## hydroxylated monoclinic HfO2(-111), with 2.3 terminal OH and 2.3 bridging OH per nm², surface O atom (bonded to H and Hf, and to Al of the adsorbate; 0.3 Å above the adsorbate-free surface's top heavy atom) beside intact adsorbed AlMeCl2, coverage 0.76 per nm²
r2SCAN+rVV10 results
remark: a bond of the surface opens
r(O-H): 0.96 Å
r(O-Hf): 2.13 Å
d(O–Al_ads): 1.83 Å

## Ge(100)-p(2×2) (clean, buckled dimers), band of the rock of CH3 bonded to Si (mixed with the antisymmetric Si-C stretch of CH3 bonded to Si; the 3rd highest in wavenumber of 3 such; 2 modes per cell) at the reacting site after the step SiMe3(NMe2) → SiMe3* + NMe2*, 1.3 nm² cell
r2SCAN+rVV10 results
remark: the product may have lower forms
contrib. of named motion to band: 67 %